compound, system, functional, remark, peak electron-impact TICS [Å²]
gaseous AsCl2, name: arsenic dichloride, binary-encounter-Bethe (BEB) theory on G0W0 levels//ωB97X-D3(BJ), this method missed its lab check, 10.8